Calculated properties

Formula & Symmetry & System & Functional & Theoretical widest band gap in the vicinity of the Fermi level [eV] & Theoretical E$_{gap}$ (HOMO-LUMO) [eV] \\
\hline
Pd1 S3 Si1 & C2/m & - & r2SCAN & 1.335 & 1.335 \\
CdZn3S2Se2 & Pm & Mg substituting for Zn (site 2 of 3), 1 in 12 & r2SCAN & 1.946 & 1.946 \\